Computed values

| compound | symmetry | theory | remark | excess enthalpy over a mechanical mixture of P4mm BaPd2PAs and P4mm BaPd2PSb [meV per atom] |
|---|---|---|---|---|
| Pd6Ba3P3SbAs2 | Cm | LAK | doubtful: it includes the strain energy of another functional's geometry | 5.220 |